According to ωB97M-V/C-PCM//B3LYP-D4, OH⁻-mediated Si–N bond scission in the SiCN model cluster SiF3-NHCH3 in water (3 further explicit waters, etchant at 1 mol/L, associative path) (remark: this method missed its lab check; the change with temperature is unreliable; ωB97M-V's Si-N barriers are far below those from measured etch rates) has a log10 of the per-bond transition state theory rate in s⁻¹ at 80 °C in 1 M etchant of 6.3.
At the PBE0-D3(BJ)/SMD//B3LYP-D4 level, the aqueous cleavage of the Ge-Ge bond of Ge(GeH3)(OH)2-GeH3 (a cluster model of germanium) by HF2⁻ (3 further explicit waters, etchant at 1 mol/L, associative path) (remark: this method missed its lab check; the change with temperature is unreliable; ωB97M-V's barriers for Ge and SiGe are far above those from measured etch rates) shows a log10 of the per-bond transition state theory rate in s⁻¹ at 80 °C in 1 M etchant of -5.4.
At the ωB97M-V/C-PCM//B3LYP-D4 level, the aqueous cleavage of the Si-Si bond of Si(SiH3)(OH)2-SiH3 (a cluster model of silicon) by OH⁻ (6 further explicit waters, etchant at 1 mol/L, associative path) (remark: this method missed its lab check; the change with temperature is unreliable) shows a log10 of the per-bond transition state theory rate in s⁻¹ at 80 °C in 1 M etchant of 4.9.
At the ωB97M-V/C-PCM//B3LYP-D4 level, the solution-phase oxidation by HO2⁻ of the Si–Ge linkage in Si(GeH3)(OH)2–GeH3 (a cluster mimicking SiGe, with water as solvent) (no further explicit waters, etchant at 1 mol/L, multistep oxidation) (remark: this method missed its lab check; the change with temperature is unreliable; with so few waters the barrier may be far off; ωB97M-V's barriers for Ge and SiGe are far above those from measured etch rates) shows a log10 of the per-bond transition state theory rate in s⁻¹ at 80 °C in 1 M etchant of 8.3.
At the ωB97M-V/C-PCM//B3LYP-D4 level, the aqueous oxidation of the Ge-Ge bond of GeH(GeH3)(SiH3)-GeH3 (a cluster model of SiGe) by H2O2 (3 further explicit waters, etchant at 1 mol/L, one-step oxidation) (remark: this method missed its lab check; the change with temperature is unreliable; ωB97M-V's barriers for Ge and SiGe are far above those from measured etch rates) shows a log10 of the per-bond transition state theory rate in s⁻¹ at 80 °C in 1 M etchant of -14.6.
According to LC-ωPBE-D3(BJ)/SMD//B3LYP-D4, the aqueous cleavage of the Si-N bond of Si(OSi(OH)3)(OH)2-NHSiH3 (a cluster model of nitride with silica on it) by H2PO4⁻ (3 further explicit waters, etchant at 1 mol/L, associative path) (remark: this method missed its lab check; the change with temperature is unreliable; ωB97M-V's Si-N barriers are far below those from measured etch rates) has a log10 of the per-bond transition state theory rate in s⁻¹ at 80 °C in 1 M etchant of 5.5 and a log10 of the per-bond transition state theory rate in s⁻¹ at 160 °C in 1 M etchant of 4.5.
At the PBE0-D3(BJ)/SMD//B3LYP-D4 level, the aqueous cleavage of the Ge-Si bond of GeH(OH)2-SiH3 (a cluster model of SiGe) by NH2O⁻ (3 further explicit waters, etchant at 1 mol/L, associative path) (remark: this method missed its lab check; the change with temperature is unreliable; ωB97M-V's barriers for Ge and SiGe are far above those from measured etch rates) shows a log10 of the per-bond transition state theory rate in s⁻¹ at 80 °C in 1 M etchant of -1.6.
At the LC-ωPBE-D3(BJ)/SMD//B3LYP-D4 level, the aqueous cleavage of the Ti-O bond of TiF3-OSi(OH)3 (a cluster model of a silicate of Ti) by acid hydrolysis with H3O⁺ (3 further explicit waters, etchant at 1 mol/L, hydrolysis) (remark: this method missed its lab check; the change with temperature is unreliable; the metal has fewer neighbors than in many solids, so may react far more easily than its film; the metal may hold too few waters; ωB97M-V's barriers on metals are below measured ones; forms with a further bridge, which can be much lower, were left out) shows a log10 of the per-bond transition state theory rate in s⁻¹ at 80 °C in 1 M etchant of 3.9 and a log10 of the per-bond transition state theory rate in s⁻¹ at 160 °C in 1 M etchant of 3.5.
According to PBE0-D3(BJ)/SMD//B3LYP-D4, OH⁻-mediated Si–O bond scission in the SiO2 model cluster Si(OH)3-OSi(OSiH3)3 in water (3 further explicit waters, etchant at 1 mol/L, associative path) (remark: this method missed its lab check; the change with temperature is unreliable) has a log10 of the per-bond transition state theory rate in s⁻¹ at 80 °C in 1 M etchant of 3.8.
According to ωB97M-V/C-PCM//B3LYP-D4, Al–N bond scission in aqueous Al(OH)2(H2O)-NHAl(OH)2(H2O), a molecular model of AlN, by H2O with the aid of NH3 (3 further explicit waters, etchant at 1 mol/L, hydrolysis) (remark: this method missed its lab check; the change with temperature is unreliable; the metal has fewer neighbors than in many solids, so may react far more easily than its film; the metal may hold too few waters; ωB97M-V's barriers on metals are below measured ones; forms with a further bridge, which can be much lower, were left out) has a log10 of the per-bond transition state theory rate in s⁻¹ at 80 °C in 1 M etchant of 7.4.
According to PBE0-D3(BJ)/SMD//B3LYP-D4, the aqueous oxidation of the Si-Si bond of SiH(SiH3)F-SiH3 (a cluster model of silicon) by H2O2 with F⁻ (3 further explicit waters, etchant at 1 mol/L, its parts already together, multistep oxidation) (remark: this method missed its lab check; the change with temperature is unreliable) has a log10(k_Eyring/s⁻¹) per bond at 80 °C with 1 mol/L pre-associated etchant of 5.7.
According to ωB97M-V/C-PCM//B3LYP-D4, Si–C bond cleavage in the low-k organosilicate cluster model Si(OH)F2–CH3 by F⁻ with NH4⁺ in aqueous solution (3 further explicit waters, etchant at 1 mol/L, its parts already together, associative path) (remark: this method missed its lab check; the change with temperature is unreliable) has a log10(k_Eyring/s⁻¹) per bond at 80 °C with 1 mol/L pre-associated etchant of -10.9.
At the LC-ωPBE-D3(BJ)/SMD//B3LYP-D4 level, the aqueous oxidation of the Si-Sb bond of Si(OH)3-SbH2 (a cluster model of antimony-doped silicon) by HO2⁻ (3 further explicit waters, etchant at 1 mol/L, multistep oxidation) (remark: this method missed its lab check; the change with temperature is unreliable) shows a log10 of the per-bond transition state theory rate in s⁻¹ at 80 °C in 1 M etchant of 6.3.
At the ωB97M-V/C-PCM//B3LYP-D4 level, H3PO4-promoted Si–O bond cleavage by water in the hafnium silicate cluster SiF3-OHf(OH)3 in aqueous solution (3 further explicit waters, etchant at 1 mol/L, associative path) (remark: this method missed its lab check; the change with temperature is unreliable; the metal has fewer neighbors than in many solids, so may react far more easily than its film; the metal may hold too few waters; forms with a further bridge, which can be much lower, were left out) shows a log10 of the per-bond transition state theory rate in s⁻¹ at 80 °C in 1 M etchant of 3.7 and a log10 of the per-bond transition state theory rate in s⁻¹ at 160 °C in 1 M etchant of 5.2.
According to LC-ωPBE-D3(BJ)/SMD//B3LYP-D4, the aqueous oxidation of the Ge-Ge bond of Ge(OH)3-GeH3 (a cluster model of germanium) by peracetic acid with HF (3 further explicit waters, etchant at 1 mol/L, its parts already together, multistep oxidation) (remark: this method missed its lab check; the change with temperature is unreliable; ωB97M-V's barriers for Ge and SiGe are far above those from measured etch rates) has a log10(k_Eyring/s⁻¹) per bond at 80 °C with 1 mol/L pre-associated etchant of -7.0.
At the DLPNO-CCSD(T)/CBS//B3LYP-D4 plus ωB97M-V/SMD solvation level, the aqueous cleavage of the Si-H bond of Si(SiH3)3-H (a cluster model of silicon) by F⁻ (1 further explicit water, etchant at 1 mol/L, associative path) (remark: this method missed its lab check; the change with temperature is unreliable; with so few waters the barrier may be far off) shows a log10 of the per-bond transition state theory rate in s⁻¹ at 80 °C in 1 M etchant of 0.3.
According to PBE0-D3(BJ)/SMD//B3LYP-D4, OH⁻-mediated Ga–N bond scission in the GaN model cluster Ga(OH)F(H2O)-NHGa(OH)2(H2O) in water (3 further explicit waters, etchant at 1 mol/L, hydrolysis) (remark: this method missed its lab check; the change with temperature is unreliable; the metal has fewer neighbors than in many solids, so may react far more easily than its film; the metal may hold too few waters; ωB97M-V's barriers on metals are below measured ones; forms with a further bridge, which can be much lower, were left out) has a log10 of the per-bond transition state theory rate in s⁻¹ at 80 °C in 1 M etchant of 4.5.
At the r²SCAN-D4/SMD//B3LYP-D4 level, OH⁻-mediated Ga–O bond scission in the Ga2O3 model cluster GaCl2(H2O)-OGa(OH)2(H2O) in water (3 further explicit waters, etchant at 1 mol/L, hydrolysis) (remark: this method missed its lab check; the change with temperature is unreliable; the metal has fewer neighbors than in many solids, so may react far more easily than its film; the metal may hold too few waters; ωB97M-V's barriers on metals are below measured ones; forms with a further bridge, which can be much lower, were left out) shows a log10 of the per-bond transition state theory rate in s⁻¹ at 80 °C in 1 M etchant of 8.7.
At the LC-ωPBE-D3(BJ)/SMD//B3LYP-D4 level, the aqueous cleavage of the Si-O bond of SiH-O at a corner of the cage Si4O6, whose other corners bear H (a cluster model of hydrogen silsesquioxane) by F⁻ (3 further explicit waters, etchant at 1 mol/L, associative path) (remark: this method missed its lab check; the change with temperature is unreliable; rough, as its top isn't a saddle) shows a log10 of the per-bond transition state theory rate in s⁻¹ at 80 °C in 1 M etchant of 5.3.
At the PBE0-D3(BJ)/SMD//B3LYP-D4 level, the aqueous cleavage of the Ge-Si bond of Ge(SiH3)2F-SiH3 (a cluster model of SiGe) by OH⁻ (3 further explicit waters, etchant at 1 mol/L, associative path) (remark: this method missed its lab check; the change with temperature is unreliable; ωB97M-V's barriers for Ge and SiGe are far above those from measured etch rates) shows a log10 of the per-bond transition state theory rate in s⁻¹ at 80 °C in 1 M etchant of -3.2.
At the PBE0-D3(BJ)/SMD//B3LYP-D4 level, the cleavage of the Ti–O bond by HF in water for the Ti(OH)3-OTi(OH)3 cluster model of TiO2 (2 further explicit waters, etchant at 1 mol/L, a path on which the metal first binds the new group) (remark: this method missed its lab check; the change with temperature is unreliable; the metal has fewer neighbors than in many solids, so may react far more easily than its film; the metal may hold too few waters; ωB97M-V's barriers on metals are below measured ones; forms with a further bridge, which can be much lower, were left out) shows a log10 of the per-bond transition state theory rate in s⁻¹ at 80 °C in 1 M etchant of 4.0.
At the PBE0-D3(BJ)/SMD//B3LYP-D4 level, the Si(SiH3)3–Br + HF reaction in water (Si–Br cleavage, cluster model of Si following a halogen etch) (1 further explicit water, etchant at 1 mol/L, associative path) (remark: this method missed its lab check; the change with temperature is unreliable) shows a log10 of the per-bond transition state theory rate in s⁻¹ at 80 °C in 1 M etchant of 5.5.
At the PBE0-D3(BJ)/SMD//B3LYP-D4 level, the aqueous cleavage of the Y-O bond of Y(OH)2(H2O)-OY(OH)2(H2O) (a cluster model of Y2O3) by acid hydrolysis with H3O⁺ (3 further explicit waters, etchant at 1 mol/L, hydrolysis) (remark: this method missed its lab check; the change with temperature is unreliable; the metal has fewer neighbors than in many solids, so may react far more easily than its film; the metal may hold too few waters; ωB97M-V's barriers on metals are below measured ones; forms with a further bridge, which can be much lower, were left out) shows a log10 of the per-bond transition state theory rate in s⁻¹ at 80 °C in 1 M etchant of 8.0 and a log10 of the per-bond transition state theory rate in s⁻¹ at 160 °C in 1 M etchant of 8.6.
At the r²SCAN-D4/SMD//B3LYP-D4 level, the aqueous cleavage of the Si-Br bond of Si(SiH3)3-Br (a cluster model of silicon after a halogen's etch) by acid hydrolysis with H3O⁺ (3 further explicit waters, etchant at 1 mol/L, associative path) (remark: this method missed its lab check; the change with temperature is unreliable; rough, as its top isn't a saddle; probably too high, as the hydronium must stay beside the bond) shows a log10 of the per-bond transition state theory rate in s⁻¹ at 80 °C in 1 M etchant of -1.3 and a log10 of the per-bond transition state theory rate in s⁻¹ at 160 °C in 1 M etchant of -0.6.